DFT results

* Au2ZnAl2 intermetallic (#59), (010) slab, 8.7 Å slab: r2SCAN meta-GGA work function Φ 4.50 eV